First-principles data

compound, space group, theory, average electron effective mass [m_0]
monoclinic Ag1 Ca1 Gd1 S3, "C2/m, No. 12", r²SCAN, 0.47
monoclinic CuCmS2, "P2_1/c, No. 14", r²SCAN, 0.73
orthorhombic Cs2 Mo3 O12 Th1, "Pnnm, No. 58", r²SCAN, 12.00
trigonal C1 Er1 N2 Nd1 O2, "P3m1, No. 156", r²SCAN, 0.80